Simulation summary

a-HfO<sub>2</sub> with a surface OH coverage of 6.7 per nm², reaction C7H5O2* + H* → PhCOOH at a full inhibitor layer of benzoic acid (bound by PhCOOH + OH* → C7H5O2* + H2O; 5.0 per nm²), 1.19 nm² periodic slab model by transition-state theory on optB88-vdW//r²SCAN+rVV10 (remark: r2SCAN+rVV10 missed its lab check on layers' densities and losses; one patch of a glass that a learned potential made; the loss may only thin the layer) → log10(net TOF / s⁻¹) at 150 °C, without competing reactions -0.9, log10(net TOF / s⁻¹) at 250 °C, without competing reactions 3.0, log10(net TOF / s⁻¹) at 350 °C, without competing reactions 5.7, log10(net TOF / s⁻¹) at 450 °C, without competing reactions 7.5